Simulation summary

At the r2SCAN+rVV10 level, PdHgCu3 (C2/c) shows a volume of 13.7 Å³/atom. According to DFT-PBEsol, V5Te8 (C2/m) has a formation enthalpy of -0.31 eV atom⁻¹. According to SG4, AgHBr2 (I4/mcm) has a lowest ω_opt(Γ) (< 0 if imaginary) of -30.48 cm-1, an average high-frequency dielectric constant of 5.628 and a long-wavelength index of refraction (isotropic average) of 2.372. According to DFT-PBEsol, LaRuC2 (Cmcm) has a formation enthalpy of -0.23 eV atom⁻¹.